Computed values

perovskite BaZrO3 with 6 Sn for Zr in 8 formula units, one quasi-random cell, stress-free / r2SCAN+rVV10 (remark: not checked against measurements) / energy measured from the phase-separated perovskites 0.25 BaZrO₃ + 0.75 BaSnO₃: -53.6 meV per formula unit